Computed values

With r²SCAN, we obtain for monoclinic HfIr (P21/m) (without spin polarization) an enthalpy of formation of -1.00 eV/atom. In experiments on HfIr (phase not stated), the formation enthalpy is -196.1 kJ/mol (crystal structure not reported).
Calculations on orthorhombic LuNi2Cu2Be (Cmmm) with GGA-PBEsol yield a total magnetic moment per atom of 0.00 μB/atom.
With r2SCAN+U, we obtain for triclinic W3O6(BO3)2 (P1) an enthalpy of formation of -2.26 eV/atom.
Calculations on trigonal LuScTe2 (P-3m1) with r²SCAN yield a volume of 26.7 Å3/atom.